First-principles data

[r2SCAN-D4//ωB97X-D3(BJ)] the reactant complex of the gas-phase protolysis MoO2I2 + HCOOH → MoO2(HCOO)I + HI, singlet (remark: not checked against measurements): relative enthalpy at 298 K (vs. separated reactants) = -45.2 kJ mol⁻¹
[rev-vdW-DF2] Ir(cyclo[CCH2CH2CHCHCH2CH2CH])(EtCp) adsorbed on Ir(211) (remark: this method missed its lab check): formation energy relative to Ir(s), CH₄(g) and H₂(g) = 10.29 eV
[rev-vdW-DF2//r2SCAN+rVV10] elemental Mo in bulk form [Im-3m], etch reaction Mo(s) + 6 CO(g) → Mo(CO)6(g) (remark: only r2SCAN+rVV10 has a lab check's verdict): overall ΔE per removed atom = -5.07 eV
[r2SCAN+rVV10] bare (111) face of copper, bis(cyclopentadienyl)cobalt adsorbed on a full inhibitor layer of butanethiol (bound by BuSH → C4H9S* + ½ H2; 6.1 per nm²), less one molecule per cell,, supercell area of 1.48 nm²: minimum C(molecule)–Cu(surface) distance = 3.00 Å, precursor Co height above the top non-hydrogen atom of the undisturbed layer = -2.5 Å, net molecular charge in the adsorbed state (Bader partitioning) = 0.20 e
[r2SCAN+rVV10] H-covered Si0.5Ge0.5(001)-2×1, reaction H* + H* → H2(g) (recombinative desorption) at the two atoms of one dimer (Si-H and Si-H), 2.46 nm² cell (remark: one random arrangement of the alloy): change in activation barrier due to zero-point energy = -0.10 eV, change in the reaction energy on including ZPE, with the products fully separated = -0.16 eV
[r²SCAN] amorphous InGaZnO4 (cooled at 3 K/ps), Zn atom (bonded to 4 O; to 5 O without the defect; 2.32 Å from the defect) at an O vacancy (charge +2; the missing O was bonded to 1 In, 1 Ga and 2 Zn; nearest metals Zn at 2.1 Å, Zn at 2.3 Å, In at 2.5 Å, Zn at 3.0 Å and Ga at 3.1 Å) (remark: not checked against measurements; a learned potential made the glass; includes a lasting rearrangement of the glass; without the cell's charged background, about 0.2 eV higher per unit of positive charge; with the core hole its sign may differ): Zn 1s binding energy shift in the initial-state approximation, relative to the Zn mean in the pristine film = 0.43 eV, initial-state ΔBE(Zn 1s) vs. the same atom without the defect = 0.49 eV
[r2SCAN with spin–orbit coupling] Cu2TiAl [Fm-3m] (remark: not checked against measurements): ρ₀λ product (constant mean free path approximation) = 11.5 ×10⁻¹⁶ Ω m²
[ωB97M-V/SMD//B3LYP-D4] transition state in the aqueous cleavage of the Y-O bond of Y(OH)F(H2O)-OY(OH)2(H2O) (a cluster model of Y2O3) by water, 3 further explicit waters, in pure water, hydrolysis; at this point: Y-O breaks: Y–O(leaving group) Wiberg bond index = 0.09, IAO charge on the central Y atom = 1.55 e, partial charge on the leaving oxygen from intrinsic atomic orbital analysis = -0.86 e
[r2SCAN-D4//ωB97X-D3(BJ)] gaseous Nb(NH2)3, name: triamidoniobium (remark: not checked against measurements): vertical IE = 6.38 eV, adiabatic ionization energy (AIE) = 5.63 eV
[r2SCAN+rVV10] FSG dielectric (SiOF) with [F] = 7 at.% (Si₃₆F₈O₆₈), reaction Si-O + H2 → Si-H + H-O of one molecule with one Si-O bond, at one 1.63 Å bond picked for a low product, with the attacked Si bonded to 4 O, and the leaving O to 2 Si at an angle of 123° to the bond, at the transition state (remark: the glass is a bond-switching model): imaginary wavenumber ν̃‡ with the spectator glass atoms fixed = 1058 cm⁻¹, distance of the departing oxygen atom from the attacked silicon atom = 1.95 Å, Si–H attack distance (target atom to the attacking atom of the molecule) = 1.66 Å, H(attacking)–H(transferred) distance = 0.99 Å, d(O_leaving–H_transferred) = 1.24 Å
[r2SCAN+rVV10 with PBEsol's Born charges and ε∞] TiO₂ in the rutile structure with Ga on 2 of the Ti sites and 1 O site left vacant in 8 formula units, fully strained single-domain (110) epilayer on MoO₂, lowest-energy configuration sampled, SG P1, axes as in ideal rutile, a ≤ b, at 0 K and constant strain (remark: this method missed its lab check; for one orientation of the dopants; the cell is polar, so this may be a frozen ferroelectric's response; undoped rutile TiO2 comes out much too soft): avg. static dielectric constant κ = 39.1, static dielectric constant εs normal to the film plane = 37.2, εs along a = 41.0, static dielectric tensor component εbb = 42.7, c-axis static κ = 33.7
[HSE] α-gallium nitride, Tc substitutional on Ga, lowest-energy configuration for each charge state (remark: not checked against measurements): (+2/+1) thermodynamic transition level above the valence band edge = 1.49 eV, pressure coefficient of ε(+2/+1) − EV = -8 meV/GPa, pressure dependence of the (+2/+1) level depth below EC, d(EC − ET)/dP = 46 meV/GPa
[B2GP-PLYP-D3(BJ)//ωB97X-D3(BJ)] gas-phase ion-pair formation e⁻ + InH(OiPr) → InH⁻ + OiPr⁺ (rearranged) + e⁻ (remark: not checked against measurements): thermodynamic threshold energy at 0 K = 7.30 eV
[ωB97M-V/SMD//B3LYP-D4 with no outer waters] Bi(HO₂)(OH)(H₂O)₃⁺ (aq), roughly square pyramidal, singlet, ligand bound by 1 O, protonated at O; ligand, in any protonation state: peroxide: HOMO energy = -9.783 eV, lowest unoccupied molecular orbital (LUMO) energy (state may be diffuse) = 0.593 eV, solvation energy from a continuum solvent model = -373.7 kJ mol⁻¹, dipole moment about the center of mass = 9.42 D
[r2SCAN+rVV10] hydroxylated monoclinic HfO2(-111), with 2.3 terminal OH and 2.3 bridging OH per nm², band of the bend of OH bonded to two Hf (the higher in wavenumber of 2 such; one mode per cell) at the reacting site after the step O-H* + SiMe3Cl → O-SiMe3* + HCl, 1.3 nm² cell (remark: the product may have lower forms): participation of the named motion in the band = 73 %
[r²SCAN] near-interfacial V_In defect with one H atom added, a-HfO₂ on a-In₃GaZn₂O₈, a-In₃GaZn₂O₈ side of interface 1, d = 3.2 Å (remark: one site in one model; not checked against measurements): binding energy with respect to atomic H (positive = exothermic binding), q = -1 → -1 = 4.30 eV, binding energy with respect to atomic H (positive = exothermic binding), q = -2 → -2 = 4.95 eV, H binding energy with EF at midgap of a-In₃GaZn₂O₈ (free-atom reference, positive = bound) = 4.60 eV, energy gain on capture of a free H atom (positive if bound), Fermi level at the a-In₃GaZn₂O₈ conduction band minimum = 4.38 eV
[B2GP-PLYP-D3(BJ)//ωB97X-D3(BJ)] gas-phase NH⁺ formation via e⁻ + HN₃ → N₂ + NH⁺ + 2e⁻, parent molecule: hydrazoic acid (remark: this method's mean absolute error is over its lab check's limit; a ground state's spin is unsure): thermodynamic threshold energy at 0 K = 14.20 eV
[r²SCAN] a Si dangling bond (backed by three O) with added SH near the interface of SiO2 on the polar faces of 4H-SiC, 4.6 Å into the amorphous SiO2 from interface 1, the Si face, (0001), of 4H-SiC against SiO2 (remark: one site in one model; the site was built around H, so may be tight; a lower structure may be missing; not checked against measurements): binding energy (positive if bound) relative to a free SH radical, charge 0 before and after = 3.78 eV, binding energy (positive if bound) relative to a free SH radical (Fermi level at the VBM of 4H-SiC) = 2.29 eV, binding energy (positive if bound) relative to a free SH radical (Fermi level at mid-gap of 4H-SiC) = 3.59 eV, binding energy (positive if bound) relative to a free SH radical (Fermi level at the CBM of 4H-SiC) = 3.78 eV
[CCSD(T)//ωB97X-D3(BJ)] Cl-loss channel forming HfFCl₂⁻ in DEA to gaseous HfFCl₃ (remark: not checked against measurements): thermodynamic threshold energy at 0 K = 3.79 eV
[LC-ωPBE-D3(BJ)/SMD//B3LYP-D4] the aqueous cleavage of the Si-N bond of Si(NH2)2F-NHSiH3 (a cluster model of silicon nitride) by OH⁻, 2 further explicit waters, etchant at 1 mol/L, associative path (remark: this method missed its lab check): Gibbs free energy change from the separated reactants to the product complex at 25 °C = -28.2 kJ mol⁻¹
[LAK + Boltzmann transport with a constant mean free path] Zr2Ni2Sn [P4/mbm], r2SCAN structure (remark: the same calculation in r2SCAN missed its lab check; the mean Hall coefficient's sign depends on the scattering that is assumed; so anisotropic that a polycrystal's value can lie far from the mean): ordinary RH (B ∥ a, B → 0, 295 K) = 0.879 ×10⁻¹⁰ m³/C, low-field ordinary Hall coeff. (295 K, B ∥ c, n-type negative) = 5.39 ×10⁻¹⁰ m³/C, 295 K ordinary Hall coeff. (low field, avg. over directions, − for electrons, + for holes) = 2.38 ×10⁻¹⁰ m³/C
[RPBE on r2SCAN+rVV10 geometries] shorted ferroelectric capacitor with P4mm BaTiO₃(001) meeting the terminal Ni plane of NiAl(001) at both interfaces, 17 cation-containing layers, BaO facing the electrodes, NiAl of CsCl type strained into registry with the film, atomically abrupt, monodomain (remark: not checked against measurements): through-thickness electric field in the film (positive along P, negative against it) = -0.6 MV/cm
[RPBE on r2SCAN geometries] Si(100)-(2×1), with one OH and one H on each dimer, and every OH on the same side of the row, then modified (OH replaced by Cl: 1.7 per nm²), recoil ejection of Cl from the surface, kick along the outward normal to the Cl atom, which has 1 Cl-Si bond to the surface and lies 0.10 Å below the highest atom, 1.18 nm² cell at 0 K (remark: the same calculation in r2SCAN missed its lab check on differences between elements' cohesive energies): energy to remove a neutral Cl atom to infinity without relaxation = 3.94 eV
[harmonic transition-state theory on r2SCAN+rVV10//rev-vdW-DF2] the reaction SiH3Br* → SiH2Br* + H* on Si-terminated Mo5Si3(110) (remark: the same calculation in rev-vdW-DF2 missed its lab check on barriers; the barrier may be too low, as DFT didn't follow the whole path; it probably has a faster way to split): log10 of the forward rate constant in s⁻¹ at 200 °C = 12.7, log10 of the forward rate constant in s⁻¹ at 300 °C = 12.7, log10 of the forward rate constant in s⁻¹ at 400 °C = 12.7, base-10 logarithm of the per-site reverse rate constant in s⁻¹ at 300 °C and unit coverages = 6.2, log10 of the reaction probability per incident gas molecule at 300 °C = 0.0
[a collision-limit estimate on ωB97M-V//PBE0-D3(BJ)] gas-phase reaction Zr(SiCl3)(NMe2)3 → Zr(NMe2)3 + SiCl3 (remark: not checked against measurements): log10 of the upper-bound first-order rate constant (s⁻¹) in the high-pressure limit at 200 °C = -16.7, log10 of the upper-bound first-order rate constant (s⁻¹) in the high-pressure limit at 300 °C = -10.3, log10 of the upper-bound first-order rate constant (s⁻¹) in the high-pressure limit at 400 °C = -5.8
[r2SCAN+rVV10] vacuum-separated Hf₀.₅Zr₀.₅O₂ (111) slab containing 3 cation planes and constructed from the non-centrosymmetric orthorhombic structure (space group Pca2_1), polar axis c, Hf and Zr in alternate planes, in-plane lattice relaxed, with areas as cut, bare (remark: not checked against measurements): average bond length in cation layer 1 from the positive polar surface = 2.107 Å, average bond length in cation layer 2 from the positive polar surface = 2.116 Å, average bond length in cation layer 3 from the positive polar surface = 2.103 Å
[r2SCAN-D4//ωB97X-D3(BJ)] gas-phase reaction MoOCl4 + SiH3OH → MoO(OSiH3)Cl3 + HCl, second reactant: a molecular model of a lone silanol, in its smallest model; surface modeled: silica (remark: not checked against measurements): 298 K reaction enthalpy = -20.1 kJ mol⁻¹
[r²SCAN] amorphous In-Ga-Zn oxide (In:Ga:Zn = 3:2:1), O atom (bonded to 4 In; 3.96 Å from the defect) at an O vacancy holding one H (charge -1; as H on metal; the missing O was bonded to 2 In, 1 Ga and 1 Zn; nearest metals Ga at 2.1 Å, In at 2.1 Å, Zn at 2.4 Å, In at 2.5 Å and In at 3.6 Å) (remark: not checked against measurements; a learned potential made the glass; metals trap two of the electrons, and in HSE06 such forms are almost never as stable as charge +1; includes a lasting rearrangement of the glass; without the cell's charged background, about 0.2 eV higher per unit of positive charge; with the core hole its sign may differ): O 1s binding energy shift in the initial-state approximation, relative to the O mean in the pristine film = -0.25 eV, initial-state ΔBE(O 1s) vs. the same atom without the defect = 0.05 eV
[GGA-PBEsol] vacancy-compensated Cd-doped Pca2₁ ZrO₂, Cd on 3.12% of cation sites and vacancies on 1.56% of O sites, 0 GPa, one Zr₃₁CdO₆₃ quasirandom supercell, spatially uniform +P to −P switching, cross-plane oxygen motion through Pbcm (remark: the same calculation in r2SCAN+rVV10 missed its lab check; real films switch at far lower fields): intrinsic Ec from the steepest slope of the path (forward) = 14.9 MV/cm, intrinsic coercive field for backward switching, from the steepest slope of the energy path = 14.9 MV/cm
[transition-state theory on ωB97M-V//r2SCAN+rVV10] amorphous SiO₂ with 4.1 OH per 100 Å² of surface, reaction Mo(CO)6 → Mo(CO)5* + CO at a full inhibitor layer of 1,2,4-triazole (bound by triazole + OH* → C2H2N3* + H2O; 3.4 per nm²), in-plane cell area 1.45 nm², pressure of the gas 10 Pa (remark: not checked against measurements; one patch of a glass that a learned potential made; the slab has a lower form; with estimated vibrations): common logarithm of the forward reaction rate coefficient (per second, from the adsorbed state) at 250 °C = -3.5
[HSE] Ge_Ga near the interface of an a-SiO₂ layer on a-InGaZnO₄ (model #2), a-InGaZnO₄ side of interface 1, d = 4.1 Å (remark: one site in one model; shallow levels aren't counted): Fermi-level-independent charge state in the band gap of amorphous InGaZnO₄ = 1 e
[RPBE] lanthanum disilicide [I4₁/amd], interstitial La (remark: the same calculation in r2SCAN missed its lab check on diffusion in compounds; its lowest form is La on Si's site plus Si interstitial; a lower path may exist): basal-plane migration energy = 0.97 eV, activation energy for diffusion in the basal plane (formation + migration), stoichiometric crystal at 300 °C = 7.57 eV, activation energy for basal migration, measured from the lowest-lying metastable configuration on the path = 0.20 eV, activation energy for migration along [001] = 1.25 eV, Q∥c (formation plus migration), stoichiometric crystal at 300 °C = 7.86 eV, migration barrier along the c axis relative to the lowest metastable state on the path = 1.12 eV